Crystal	Symmetry	System	Method	Number of carbon vacancies remaining	Number of silicon vacancies remaining	Final count of defect atoms (interstitials + shifted atoms + antisites)	N_repl (same-species replacements)	Distance between the initial and final positions of the primary knock-on atom (PKA) [Å]
silicon carbide	#186	primary Si recoil, 4H stacking, struck atom on one of the non-equivalent sites with 4 C first neighbours, 0 K cell of 192 atoms, knock-on direction [1 -0.61 -0.39 0.7], tilted 33° from the vector to a bonded neighbour, Si atom 3.0 Å ahead along the recoil line and 0.7 Å off it, individual trajectory with 81 eV initial kinetic energy	r²SCAN molecular dynamics	0.00	0.00	1	0.00	0.0